crystal	space group	system	functional	result
MgTi2O4	Fd-3m	+2.4% uniaxial strain along [111], other dimensions held	r²SCAN	mean distance to the nearest neighbour 1.998 Å; shortest distance from Ti to its first shell of neighbours 2.060 Å; longest distance from Ti to its first shell of neighbours 2.064 Å
Ni2In	Pnma	+0.5% uniaxial strain along [001]	r²SCAN	longest distance from In to its first shell of neighbours 3.013 Å; mean transverse strain -0.170 %